Calculated properties

A two-dimensional (2D) nanosheet of HfO2 (hafnia) was studied in HSE06@PBE, where its electron affinity (EA) equals 2.4 eV.